DFT results

Fe3Pt12Rh (space group P4/mmm) | r2SCAN meta-GGA | mean Bader charge (Fe) 1.05 e | mean Bader charge (Rh) 0.27 e | mean Bader charge (Pt) -0.28 e
NaZnHP2O7 (space group P-1) | r2SCAN meta-GGA | mean Bader charge (Na) 0.91 e | mean Bader charge (Zn) 1.47 e | mean Bader charge (H) 0.66 e | mean Bader charge (P) 3.88 e | mean Bader charge (O) -1.54 e
Bi2O8Pb3 (space group C2/m) | r2SCAN meta-GGA | mean Bader charge (Pb) 1.84 e | mean Bader charge (Bi) 1.96 e | mean Bader charge (O) -1.18 e
C15H17NO2S (space group P-1) | r2SCAN+rVV10 | mean Bader charge (C) -0.01 e | mean Bader charge (H) 0.07 e | mean Bader charge (O) -1.39 e | mean Bader charge (N) -1.40 e | mean Bader charge (S) 3.13 e
AlFe (space group P2_1/m) | r2SCAN meta-GGA | mean Bader charge (Fe) -1.25 e | mean Bader charge (Al) 1.25 e
C3H8MgN2O6 (space group P2_12_12_1) | r2SCAN+rVV10 | mean Bader charge (N) -0.78 e | mean Bader charge (H) 0.33 e | mean Bader charge (Mg) 1.77 e | mean Bader charge (C) 1.72 e | mean Bader charge (O) -1.33 e
IrNi2Sc (space group P4/mmm) | r2SCAN meta-GGA | mean Bader charge (Sc) 1.56 e | mean Bader charge (Ni) -0.23 e | mean Bader charge (Ir) -1.10 e
Sc2Pd (space group P-62m) | r2SCAN meta-GGA | mean Bader charge (Sc) 1.42 e | mean Bader charge (Pd) -2.83 e
BaMnSe4Y (space group P-1) | r2SCAN+rVV10 | mean Bader charge (Ba) 1.46 e | mean Bader charge (Y) 1.96 e | mean Bader charge (Mn) 1.02 e | mean Bader charge (Se) -1.11 e
C17H16O2 (space group P2_1) | r2SCAN+rVV10 | mean Bader charge (C) 0.06 e | mean Bader charge (H) 0.08 e | mean Bader charge (O) -1.19 e
Br5Ga2La (space group C2/c) | r2SCAN+rVV10 | mean Bader charge (La) 2.01 e | mean Bader charge (Ga) 0.66 e | mean Bader charge (Br) -0.67 e
Ca4Pd3 (space group C2/m) | r2SCAN meta-GGA | mean Bader charge (Ca) 1.27 e | mean Bader charge (Pd) -1.69 e
ZrS2 (space group P63/mmc) | r2SCAN+rVV10 | mean Bader charge (Zr) 2.19 e | mean Bader charge (S) -1.10 e
CuGe3Ti4 (space group I4/mcm) | r2SCAN meta-GGA | mean Bader charge (Ti) 1.13 e | mean Bader charge (Cu) -0.17 e | mean Bader charge (Ge) -1.45 e
S4SnSr3 (space group Pmm2) | r2SCAN+rVV10 | mean Bader charge (Sr) 1.52 e | mean Bader charge (Sn) 1.00 e | mean Bader charge (S) -1.39 e
Sc2IrPt3Sn4 (space group P-4m2) | r2SCAN meta-GGA | mean Bader charge (Sc) 1.63 e | mean Bader charge (Ir) -1.08 e | mean Bader charge (Pt) -1.39 e | mean Bader charge (Sn) 0.50 e